According to r²SCAN+rVV10 and r²SCAN, CdZnSe2 [P3m1] (remark: signs depend on the cell's orientation) has a piezoelectric matrix element d15 (strain-charge form) of -7.6 pC/N, a piezoelectric matrix element d22 (strain-charge form) of 5.0 pC/N, a piezoelectric matrix element d31 (strain-charge form) of -1.9 pC/N and a piezoelectric matrix element d33 (strain-charge form) of 2.8 pC/N.
According to r2SCAN, Mn3Sn2 [Pnma] (at 600 K) has a third-order force as a percentage of the second-order force for classical thermal displacements of 26, a four-phonon scattering as a percentage of all scattering of heat-carrying phonons of 9 and a percentage of lattice thermal conductivity from wave-like tunnelling of 21.
According to r²SCAN+rVV10 and r²SCAN, Cs2AgI3 [Pnma] has a wavenumber of the most intense infrared band of 69 cm^-1, an intensity of the strongest infrared line of 41.5 km/mol, a total integrated IR intensity of 206 km/mol and a highest polar longitudinal optical phonon frequency of 120 cm^-1.
At the r²SCAN+U and HSE06 level, ZnCrP2O7 [P-1] shows a wavenumber of the most intense infrared band of 1042 cm^-1, an intensity of the strongest infrared line of 1865 km/mol, a total integrated IR intensity of 8283 km/mol and a highest polar longitudinal optical phonon frequency of 1257 cm^-1.
At the r²SCAN + SOC level, Ag2MgSnSe4 [I-42m] (remark: The undoped crystal's own electrons and holes change the coefficient by 10 μV/K or more up to 10¹⁸ per cm³ at 600 K and up to 10¹⁹ at 900 K, and the second set's often at heavier doping and lower temperature too. Those values, of which some even have their sign reversed, hang on the gap, and on giving electrons and holes the same relaxation time. r2SCAN usually makes a gap too narrow. HSE06 gives these bands a gap of 0.97 eV) shows an intrinsic S at T = 300 K (DOS scattering model) of -720 μV/K, an intrinsic S at T = 600 K (DOS scattering model) of -350 μV/K and an intrinsic S at T = 900 K (DOS scattering model) of -222 μV/K.
At the r2SCAN level, B1 niobium carbide shows an electron-phonon interaction constant λ_el-ph of 1.00, a share of the total EPC constant due to the three lowest-frequency phonon branches of 80 %, a superconducting transition temperature of 16 K, a superconducting Tc from anisotropic theory of 17 K, a Tc (McMillan) of 17 K and an Allen-Dynes superconducting critical temperature of 18 K. Experimentally, it has an electron–phonon coupling constant of 0.61 and a superconducting temperature of 10 K (rock salt (B1)).
According to r²SCAN+rVV10, Na8As2Se [C2/m] has a Na phonon band center of 149 cm^-1, an As phonon band center of 112 cm^-1 and a Se phonon band center of 99 cm^-1.
According to r2SCAN, CrB-type niobium monoboride [Cmcm] (for T = 600 K) has a frequency below which phonons contribute 50% of κ_L of 175 cm^-1 and a frequency below which phonons contribute 90% of κ_L of 211 cm^-1.